First-principles data

InGaZnO4 (P2/m), vacancy of Ga, Ga and Zn ordered in rows, charge 0, spin 1/2, about C1 symmetry, nucleus: In with 6 O at 2.15 to 2.22 Å, 3.88 Å from the atom with the most spin by HSE06 (remark: the state is in doubt; the isotropic part lacks core polarization) -> isotropic ¹¹⁵In hyperfine coupling a -3.50 MHz, axial ¹¹⁵In hyperfine coupling b (A∥ = a + 2b) 0.31 MHz
bixbyite In2O3 (Ia-3), Ga on In's site, charge +1, spin 1/2, on the In site with 6 O at a mean 2.18 Å, about C1 symmetry, nucleus: In with 6 O at 2.11 to 2.34 Å, 2.34 Å from the atom with the most spin by HSE06 (remark: the isotropic part lacks core polarization) -> isotropic ¹¹⁵In hyperfine coupling a -38.1 MHz, axial ¹¹⁵In hyperfine coupling b (A∥ = a + 2b) -2.03 MHz